Computed values

## MgSe₂ (Pa-3, cubic), using the MgTe₂ cell parameters
GGA-PBEsol results
static dielectric constant: 23.0

## Mg2AlTaO6 (R3)
GGA-PBEsol results
static dielectric constant: 16.2